First-principles data

With LDA (VWN), we obtain for orthorhombic CoPd2Pt2Ni4 (space group Imm2, #44) (remark: doubtful: it includes the strain energy of another functional's geometry) an enthalpy of mixing ΔH_mix from the I4/mmm end members CoPt4Ni4 and CoPd4Ni4 of -5.992 meV per atom.